DFT results

4H-SiC, vacancy–B defect pair (V_C–B_Si) by HSE06 (remark: shallow levels aren't counted) -> highest charge state in which the defect is stable 1 e, lowest stable charge state q_min -1 e
CsErCdTe3 (space group Cmcm), In on Cd's site by DD-RSH-CAM (remark: 4f levels left out) -> (1+/1-) charge transition level above the VBM 1.99 eV, (1+/1-) charge transition level below the CBM 0.56 eV
monoclinic BaBi₂F₈ (space group #12), (001) surface plane, BaF₂-terminated, with F beneath, from the bulk band edges by HSE06 -> electron affinity 1.30 eV
GaN, Ar migration by the interstitial mechanism, wurtzite, charge 0 by RPA+ on HSE06's orbitals (remark: r2SCAN's value in the smaller cell, where this and the later corrections are taken, differs from the larger cell's by 0.24 eV; this method missed its lab check) -> ΔEm for migration in the (0 0 1) plane 1.16 eV
rhombohedral ZrS₂ (space group #166), P replacing S (P_S), Wyckoff 6c, x = 0, y = 0, z = 0.38 by r2SCAN+rVV10 with HSE06 band edges -> PL FWHM (300 K, electron capture, initial charge 0) 0.36 eV
monoclinic Ca₅MgTe₆ (space group #12), F replacing Te (F_Te), 4i site at (0.26, 0, 0.74), under the growth conditions most favorable for the defect by r2SCAN+rVV10 with HSE06 band edges -> formation energy (charge +1, Fermi level at VBM) 0.31 eV, formation energy (charge 0, Fermi level at VBM) 2.40 eV, formation energy (charge -1, Fermi level at VBM) 4.57 eV
InP, interstitial H (Hᵢ) by HSE06 -> net spin moment at charge +1 0 μB, net spin moment at charge -1 0 μB
cubic Ca₆In₂O (space group #225), (110) surface plane, terminated by 2 Ca, with Ca₂In₂O beneath by r²SCAN -> electron work function 3.16 eV